Task: estimate the GGA-PBEsol result for a H interstitial in beta-N$_4$Si$_3$ [P6$_3$/m, no. 176] (charge -1) (remark: its small supercell probably lowers the symmetry).
Answer: separation between the hydrogen atom and each of its 2 nearest silicon atoms 1.61 angstrom, H–Si bond-stretching stiffness for each of the 2 Si atoms closest to H 4.8 eV/Å², separation between the hydrogen atom and each of its 2 nearest nitrogen atoms 2.10 angstrom, H–N bond-stretching stiffness for each of the 2 N atoms closest to H 4.1 eV/Å², H–N distance (3rd nearest N atom) 2.11 angstrom and k$_{stretch}$(H–N) for the 3rd nearest N 3.7 eV/Å²

Q: What does GGA-PBEsol give for a H interstitial in 3C-CSi [F$\bar{4}$3m, no. 216] (charge -1)?
A: The separation between the hydrogen atom and each of its 4 nearest silicon atoms is 1.82 angstrom, the H–Si bond-stretching stiffness for each of the 4 Si atoms closest to H is 0.5 eV/Å², the separation between the hydrogen atom and each of its 6 nearest carbon atoms is 2.23 angstrom and the H–C bond-stretching stiffness for each of the 6 C atoms closest to H is 2.8 eV/Å².